Simulation summary

## organosilicate glass (SiCOH) with CH2 as a quarter of its bridges (modelled as Si32C16O48H32), reaction Si-C + H2 → Si-H + H-C of one molecule with one Si-C bond, at one 1.88 Å bond picked for a low transition state, with the attacked Si bonded to 1 O and 3 C, and the leaving C to 2 H and 2 Si at angles of 107°, 108° and 117° to the bond
transition-state theory on r²SCAN+rVV10 results
remark: not checked against measurements; the glass is a bond-switching model; other bonds change too; may be several orders of magnitude too high; no tunnelling or back reaction
log10 of the rate constant in s⁻¹ (once the molecule is beside the bond, 25 °C): -32.2
log10 of the rate per bond in s⁻¹ (in equilibrium with the gas at 1 bar, 25 °C): -38.5